* ordered Cd0.375Zn0.625S0.5Te0.5 (space group P3m1), substitutional Sb impurity at the Te site (site 4 of 4), 1 of 12 replaced: DFT (PBEsol) (remark: doubtful: the moment doesn't fit the electron count, so bands are partly filled on this k-mesh) net spin moment of the cell 0.778 μB, largest spin moment on one atom 0.105 μB